DFT results

Crystal; System; Method; Remark; Electronic energy change from the separated reactants to the second transition state, in which a new In–O bond is formed [kJ mol⁻¹]
aqueous cleavage of the In-O bond of In(OH)2(H2O)-OSn(OH)3 (a cluster model of an oxide of In, Ga, Zn or Sn, such as IGZO or ITO) by oxalic acid; 3 additional explicit waters, etchant concentration 1 mol/L, via initial coordination of the entering group to the metal; ωB97M-V/SMD//B3LYP-D4; "this method missed its lab check; no saddle was found, so a constrained structure stands in for it; includes the metal's uptake of water; the metal may hold too few waters; forms with a further bridge, which can be much lower, were left out"; -174.2